{"compound": "cubic boron nitride", "system": "Sr_B defect", "method": "r2SCAN", "remark": "this charge state isn't settled", "Bader charge of the Sr atom (defect charge +2) [e]": 1.42, "Bader charge of the Sr atom (defect charge +1) [e]": 1.39}
{"compound": "hydrogen interstitial (H_i) in amorphous In-Hf oxide with In:Hf = 5:1", "system": "independent structural model 6 with 155 atoms", "method": "HSE06 (relaxed in HSE06)", "remark": "a learned potential made the glass; the activation energy is too high, to judge by measurements on In-Ga-Zn oxides", "long-range migration barrier from the deepest site (charge +1) [eV]": 1.58}
{"compound": "Ti on the Al site at the coincidence interface between Al₃Sc(111) and N-terminated TiN(111)", "system": "substitution at the most open Al site, coverage one solute per 0.87 nm², 1 and 4 surface cells matched, relative rotation 0°, TiN strained -3.4% and -3.4%", "method": "r2SCAN", "remark": "not checked against measurements; an idealized interface, with no sites tried inside the TiN", "segregation energy from a substitutional site in bulk Al3Sc (negative if bound) [eV]": 0.01}
{"compound": "bare Co(0001)", "system": "surface Co atom (bonded to 9 Co, and to C of the adsorbate; level with the adsorbate-free surface's top heavy atom) beside intact adsorbed PhSH, coverage 1.19 per nm²", "method": "r2SCAN ΔSCF on r2SCAN+rVV10 geometries", "remark": "its lab check passed, but had no case like this; its calibration, in a metal, may not carry over; at best metastable, as a reacted form is lower; about the mean of a spin-split line", "core-level Co 2p3/2 binding energy (from the Fermi level, calibrated to one measured line) [eV]": 778.31}
{"compound": "O vacancy near the interface of a-Al₂O₃ on In₂O₃(001) in the bixbyite (Ia-3) structure", "system": "z = 3.1 Å into a-Al₂O₃ (z = 0 at interface 2), bonding neighbors: 3 Al", "method": "HSE06", "remark": "one site in one model; one charge is only metastable; not converged with the cell's size; a lower structure may be missing; this method missed its lab check; includes rebonding", "vertical level above valence band of bixbyite In2O3 (charge +1 to +2) [eV]": 1.81, "relaxation energy after the vertical transition (charge +1 to +2) [eV]": 2.91, "mass-weighted displacement ΔQ between the charge states (+2/+1) [amu^½ Å]": 13.8}
{"compound": "hydroxylated monoclinic HfO₂(1̄11) surface (2.3 terminal OH/nm², 2.3 bridging OH/nm²)", "system": "Cl atom (bonded to Hf; accepting an H bond from O) of intact adsorbed HfCp2Cl2, surface coverage 0.76 nm⁻²", "method": "HSE06 ΔSCF on r2SCAN+rVV10 geometries", "remark": "not checked against measurements", "core-level Cl 2p3/2 binding-energy shift (relative to Cl bonded to Hf in gaseous HfCp2Cl2) [eV]": -0.89}
{"compound": "bilayer of H-WSeTe (Se-W-Te from the bottom) sliding from AbA BaB to AbA CbC stacking", "system": "bottom-up stacking notation, uppercase anions", "method": "LDA", "remark": "not checked against measurements", "peak interlayer shear stress (out of AbA BaB stacking) [MPa]": 947}
{"compound": "ZnInGaO4", "space_group": "R3m", "system": "Re on In's site, ordered model, charge +1, 3 unpaired electrons, no free-carrier scattering, 1e20 defects/cm³", "method": "PBEsol (partly with r2SCAN force constants) + T-matrix and Boltzmann transport", "remark": "the same calculation in r2SCAN missed its lab check on dopants that give free carriers; the defect's scattering is probably a little low; leaves out scattering by the defect's spin or reorientation; the real, disordered material conducts heat much less well", "mean phonon-defect scattering rate from the force-constant change alone (0.5 THz) [ns⁻¹]": 0.0043, "mean phonon-defect scattering rate from the force-constant change alone (1 THz) [ns⁻¹]": 0.067, "mean phonon-defect scattering rate from the force-constant change alone (1.5 THz) [ns⁻¹]": 0.41, "mean phonon-defect scattering rate from the force-constant change alone (2 THz) [ns⁻¹]": 2.4, "mean phonon-defect scattering rate from the force-constant change alone (3 THz) [ns⁻¹]": 26, "mean phonon-defect scattering rate from the force-constant change alone (4 THz) [ns⁻¹]": 32}